We ran PET-MAD-S 1.6 (machine-learned potential) on the point defect Va<sub>Sc</sub>[0] in Ba<sub>3</sub>Sc<sub>2</sub>TaO<sub>9</sub> [P-3m1] (30-atom supercell, elemental reference states) and found that its formation energy is 15.9 eV.